With DFT (r2SCAN), we obtain for ThFe4Al8 (space group I4/mmm, #139) an energy of formation of -0.35 eV per atom.
With r²SCAN+U, we obtain for Fe3GaO6 (space group Ima2) a density of 5.08 g/cm³ and an energy above competing phases of 66 meV/atom.
With DFT (r2SCAN), we obtain for LiLa(CN2)2 (space group P21/m) a volume of 12.8 Å³ per atom.
With an optimally tuned hybrid (PBE-based, with a spin-orbit correction), we obtain for KAuCl3 (space group C2/m, #12) a calculated excess of the least direct gap over the band gap, by the optimally tuned hybrid of 0.04 eV.
Calculations on Mn2TiO5 (space group Cmc2_1, #36) with r²SCAN+U yield a largest atomic moment of 3.35 μB, a magnetisation of 1.01 T and a lead of parallel spins over the best other order of 3 meV per magnetic atom.
Calculations on Cs2CoBr4 (space group Pnma, #62) with a test of r²SCAN+U+rVV10's magnetic order (no splitting calculated) yield a mean altermagnetic splitting in HSE06 of 0.000 eV.
With DFT (r2SCAN), we obtain for YbScS2 (space group R-3m, #166) a volume of 19.3 Å³ per atom.
With DFT (r2SCAN), we obtain for Cs3CuCoO4 (space group P-1, #2) a density of 4.58 g/cm³, an energy above competing phases of 50 meV/atom and a cohesive energy of 3.74 eV/atom.
Calculations on CuGe (space group P6_3/mmc, #194) with r²SCAN+rVV10 yield a top edge of the filled d states of -2.77 eV.
With r²SCAN+rVV10, we obtain for AgPdF6 (space group P-1, #2) an energy of formation of -1.43 eV per atom.
With r²SCAN+U+rVV10, we obtain for RbV2Br7 (space group I4_1/amd, #141) a net moment of 0.40 μB per atom.
With DFT (r2SCAN), we obtain for LiPmF4 (space group I4_1/a, #88) a volume of 12.8 Å³ per atom.
With r²SCAN+rVV10, we obtain for LiTiTe2 (space group R3m, #160) a calculated band gap of 0.23 eV.
With r²SCAN+rVV10, we obtain for rhombohedral AgBiSe2 a bulk modulus of 66 GPa.
Calculations on BaCaCl4 (space group C2/c, #15) (compare: mixture) with PBEsol against the same mixture yield an energy in PBEsol above the mixture of its competing phases of 10 meV per atom.
Calculations on FeO (space group P4_2/mmc, #131) (double counting: following, kelvin: 600) with PBEsol+DMFT at 600 K yield a magnetic ions' share of the states at the poorer edge of the gap by DMFT, taken as 0 if there is no gap or a wide band sets it of 89 %.
With r²SCAN+rVV10, we obtain for LaCuGa2 (space group Cmcm, #63) (spin-restricted) a density of 7.34 g/cm³, a cohesive energy of 4.12 eV/atom and a states at Fermi level of 0.292 per eV per atom.
Calculations on ThMnCo4 (space group P-6m2, #187) with DFT (r2SCAN) yield an energy of formation of -0.09 eV per atom.
Calculations on NaPtTaTe3 (space group P21/m) with DFT (r2SCAN) yield a net moment of 0.00 μB per atom.
With DFT (PBE), we obtain for BaCaP2S6 (space group Pc) a density of 2.87 g/cm³, an energy above competing phases of 12 meV/atom and a cohesive energy of 4.03 eV/atom.
Calculations on NaRh2O4H (space group P-3m1) with DFT (PBEsol) yield a calculated band gap of 1.13 eV.
Calculations on PbTc2O6 (space group P4/mmm, #123) with DFT (r2SCAN) yield a calculated band gap of 0.00 eV.
Calculations on YRh3Tl2 (space group P-3m1, #164) with DFT (r2SCAN) yield a net moment of 0.00 μB per atom.
With DFT (r2SCAN), we obtain for KGd(CO3)2 (space group C2/c, #15) a density of 3.93 g/cm³ and a cohesive energy of 6.01 eV/atom.